CaLu2SnO6 (space group R3, rhombohedral)
functional: r2SCAN
calculated smallest direct gap: 3.965 eV

CsCP (space group R3m)
functional: LAK
volume: 40 Å³/atom

MgRuCoSi (space group F-43m, cubic), in the unit cell of MgRuRhSi
functional: SCAN
density of states within about 0.2 eV of the Fermi level: 0.353 states/eV per atom
mean Fermi velocity: 6.465 10⁵ m/s
largest spin moment on one atom: 0.255 μB

BaZnCu2P2 (space group P-3m1, trigonal)
functional: LDA
density of states within about 0.2 eV of the Fermi level: 0.101 states/eV per atom

chalcopyrite BeSnP2
functional: PET-OMAD-S (machine-learned potential)
mean lattice thermal conductivity at 300 K: 28.67 W/(m K)
lattice thermal conductivity across the c axis at 300 K: 29.97 W/(m K)
lattice thermal conductivity along the c axis at 300 K: 26.06 W/(m K)
mean lattice thermal conductivity at 300 K with a single isotope of each element: 32.51 W/(m K)

BaSrMnTeO6 (space group F-43m, cubic)
functional: HSE12s
remark: not the ground state
mean electron mass: 0.34 m_e

CoNi3Cu2 (space group P3m1, trigonal)
functional: PBEsol
elastic constant C13: 115.6 GPa
elastic constant C33: 385.4 GPa
elastic constant C44: 72.96 GPa
largest spin moment on one atom: 1.698 μB
Poisson's ratio (Hill average): 0.310
longitudinal speed of sound in a polycrystal: 5.956 km/s

KBaBO3 (space group C2/m, monoclinic)
functional: HSE06
calculated band gap: 5.1 eV

BaPdO3 (space group P63mc, hexagonal), +2.4% uniaxial deformation along [11-20]
functional: PBEsol
lowest optical phonon at the zone centre (negative if imaginary): 67.36 cm⁻¹
mean electronic relative permittivity: 5.639
long-wavelength refractive index (mean over directions): 2.375

CsRbAgSb (space group Ama2, orthorhombic), +3% equibiaxial strain in (001)
functional: r2SCAN
lowest optical phonon at the zone centre (negative if imaginary): 29.59 cm⁻¹
mean electronic relative permittivity: 5.945
long-wavelength refractive index (mean over directions): 2.438

MgTe (space group F-43m, cubic), biaxially strained by +2.4% in the (001) plane, cell otherwise fixed
functional: LDA
energy relative to the unstrained cell: 8.888 meV/atom
mean in-plane stress, positive in tension: 1.808 GPa

Ti3VIn2 (space group P4/mmm, tetragonal), at p = 10 GPa
functional: r2SCAN+SOC
density of states within about 0.2 eV of the Fermi level: 0.614 states/eV per atom

ZrNb3O6 (space group R-3, rhombohedral)
functional: HSE06
calculated band gap: 1.9 eV

NbVAu8 (space group Cmmm, orthorhombic)
functional: PBEsol+DMFT
calculated band gap: 0.0 eV

InSbSe3 (space group Cmc21, orthorhombic), -3% uniaxial deformation along [100]
functional: r2SCAN+D3(BJ)
energy relative to the unstrained cell: 6.037 meV/atom
uniaxial stress, positive in tension: -2.457 GPa

Nb3VSn2 (space group Amm2, orthorhombic)
functional: SCAN+rVV10
density of states within about 0.2 eV of the Fermi level: 0.468 states/eV per atom